- Be3Cd4Si3O12Se [P-43n]: r2SCAN phonon cutoff frequency 1024 1/cm, average phonon wavenumber 458 1/cm, θD (from mean phonon frequency) 879 K, maximum phonon gap 100 1/cm, zero-point energy 85.2 meV per atom, specific heat capacity at constant volume cV (T = 298 K) 0.460 kJ/(kg K)
- Ca2MnZrO6 (calcium manganese zirconium oxide) [P2_1/c]: r2SCAN+U phonon cutoff frequency 782 1/cm, average phonon wavenumber 351 1/cm, θD (from mean phonon frequency) 674 K, maximum phonon gap 130 1/cm, zero-point energy 65.3 meV per atom, specific heat capacity at constant volume cV (T = 298 K) 0.600 kJ/(kg K)
- Hg2ZnSe3 [Cc]: r2SCAN+rVV10 (remark: may be too low, without LO-TO splitting) phonon cutoff frequency 217 1/cm
- LiMnAs (lithium manganese arsenide) [P4/nmm]: r2SCAN phonon cutoff frequency 403 1/cm, highest LO phonon frequency at Γ 397 1/cm, average phonon wavenumber 208 1/cm, θD (from mean phonon frequency) 399 K, maximum phonon gap 0 1/cm, zero-point energy 38.7 meV per atom